Computed values

Compound & Symmetry & Case & Method & Remark & Result \\
\hline
C12H8AgN5O3 & C2 & at 1.5 GPa & r²SCAN+D3(BJ) & doubtful & hole mass (harmonic mean over directions) 3.971 m_e \\
C5H7N11O6 & P-1 & at 1 GPa & vdW-DF-cx & doubtful & hole mass (harmonic mean over directions) 9.107 m_e \\
BaSrGeAs2 & P2_1 & - & r2SCAN meta-GGA & - & hole mass (harmonic mean over directions) 0.771 m_e \\
K2NiF4-type distrontium stannate & I4/mmm & at 6 GPa & r2SCAN meta-GGA & - & hole mass (harmonic mean over directions) 1.349 m_e \\
Ba2CdH6 & I4/mmm & - & DFT (PBEsol) & - & hole mass (harmonic mean over directions) 0.239 m_e \\
SnZnSSe & P6_3mc & - & SCAN & - & hole mass (harmonic mean over directions) 0.540 m_e \\
Mg2Pb5S5Se2 & Cm & - & r2SCAN meta-GGA & - & hole mass (harmonic mean over directions) 0.280 m_e; median energy of the optical transitions 3.748 eV \\
CsAuO & Cmcm & - & r2SCAN meta-GGA & doubtful & hole mass (harmonic mean over directions) 1.921 m_e \\
SrSnS2 & Amm2 & - & r²SCAN+rVV10 & - & hole mass (harmonic mean over directions) 0.239 m_e \\
Tl2GeSe3 & P-1 & +0.75% biaxial strain in the (001) plane & DFT (PBEsol) & - & hole mass (harmonic mean over directions) 0.551 m_e; energy relative to the unstrained cell 0.209 meV/atom; mean in-plane stress, positive in tension 0.218 GPa \\
C12H12N2Te2 & P-1 & +1.2% uniaxial strain along [001] & rVV10 & - & hole mass (harmonic mean over directions) 1.107 m_e; energy relative to the unstrained cell 0.040 meV/atom; uniaxial stress, positive in tension 0.103 GPa \\
HfSn3S7Se & R3m & - & DFT (PBEsol) & doubtful & hole mass (harmonic mean over directions) 0.836 m_e \\